tetragonal SnFeLaH [#129] / r2SCAN / D_calc: 6.83 g/cm3 / signed distance to the hull of all other phases (positive above): 136 meV/atom / cohesive energy per atom: 4.03 eV atom⁻¹ / D(EF): 0.04 per eV per atom
orthorhombic NbTa2O6 [#71] / r2SCAN+D4 / D_calc: 7.72 g/cm3 / signed distance to the hull of all other phases (positive above): 26 meV/atom
trigonal OsNaSiO6 [#149] / r2SCAN / D_calc: 5.27 g/cm3 / signed distance to the hull of all other phases (positive above): 152 meV/atom / cohesive energy per atom: 5.19 eV atom⁻¹
orthorhombic CrMnCsTe2 [#66] / r2SCAN / D_calc: 5.15 g/cm3 / signed distance to the hull of all other phases (positive above): 19 meV/atom / cohesive energy per atom: 3.17 eV atom⁻¹
trigonal PtK2F6 [#164] / r2SCAN / D_calc: 4.88 g/cm3 / signed distance to the hull of all other phases (positive above): -73 meV/atom / cohesive energy per atom: 3.79 eV atom⁻¹
tetragonal Cr2BiAgO8 [#82] / PBE / D_calc: 5.85 g/cm3 / signed distance to the hull of all other phases (positive above): 13 meV/atom / cohesive energy per atom: 4.64 eV atom⁻¹
LiMnI3 [P6322] / r2SCAN+U+rVV10 / D_calc: 4.87 g/cm3 / signed distance to the hull of all other phases (positive above): 56 meV/atom
RbAu [I41md] / PBE / D_calc: 5.32 g/cm3 / signed distance to the hull of all other phases (positive above): 45 meV/atom / cohesive energy per atom: 2.14 eV atom⁻¹; vs measured: RbAu (CsCl type, Pm-3m): density = 6.78 g/cm³
rhombohedral SnPdF6 [#148] / r2SCAN / D_calc: 4.99 g/cm3 / signed distance to the hull of all other phases (positive above): -59 meV/atom / cohesive energy per atom: 3.81 eV atom⁻¹
tetragonal GaZr2 [#140] / PBE / D_calc: 6.82 g/cm3 / signed distance to the hull of all other phases (positive above): -13 meV/atom / cohesive energy per atom: 5.48 eV atom⁻¹ / D(EF): 0.94 per eV per atom
GdMgCuAu [F-43m] / PBE / D_calc: 9.06 g/cm3 / signed distance to the hull of all other phases (positive above): 61 meV/atom / cohesive energy per atom: 3.41 eV atom⁻¹ / D(EF): 0.71 per eV per atom
orthorhombic CaKI3 [#63] / r2SCAN+rVV10 / D_calc: 3.87 g/cm3 / signed distance to the hull of all other phases (positive above): -10 meV/atom / cohesive energy per atom: 3.28 eV atom⁻¹; vs measured: density = 3.81 g/cm³